Calculated properties

formula; system; theory; result
reactant complex (RC) of the protolysis SiF₄(g) + HN(CH₃)₂(g) → SiF₃N(CH₃)₂(g) + HF(g); spin singlet; ωB97X-D3(BJ); "Si-F bond length (bond that breaks during the reaction) 1.61 angstrom; Mayer bond order for the silicon–fluorine bond that undergoes cleavage in the reaction 1.06; H-N bond length (bond that breaks during the reaction) 1.02 angstrom; Mayer bond order for the hydrogen–nitrogen bond that undergoes cleavage in the reaction 0.94; r(Si–N) for the bond made in the reaction 2.07 angstrom; MBO(Si–N) for the bond formed during the reaction 0.62"
reaction SiF₄(g) + SiHCl₃(g) → SiCl₃SiF₃(g) + HF(g); -; ωB97X-D3(BJ); "r(Si–F) of the reacting bond in the first reactant 1.57 angstrom; Si–F Mayer bond order in the first reactant (reacting bond) 1.20; Si Hirshfeld charge (first reactant) 0.69 e; second reactant's reacting H–Si bond length 1.47 angstrom; BO_Mayer(H–Si) of the reacting bond in reactant 2 0.94"
SiF₂I₂ + HI → SiFI₃ + HF TS (protolysis, gas phase); reaction path with spin multiplicity 1; ωB97X-D3(BJ); "breaking Si–F bond length 1.87 angstrom; Si-F Mayer bond order (breaking bond) 0.61; breaking H–I bond length 2.00 angstrom; H-I Mayer bond order (breaking bond) 0.38; distance between the Si and I atoms of the bond being made 2.75 angstrom; Mayer bond order of the forming Si-I bond 0.71"
homogeneous gas-phase protolytic reaction between SiH₂FI and HF producing SiH₂F₂ and HI; -; ωB97X-D3(BJ); "distance between the newly bonded Si and F atoms in the first product 1.59 angstrom; MBO of the newly formed Si–F bond in product 1 1.12; first product's Hirshfeld charge on silicon 0.53 e; length of the new hydrogen–iodine bond in the second reaction product 1.61 angstrom; MBO(H–I) for the new bond in the second product 0.99"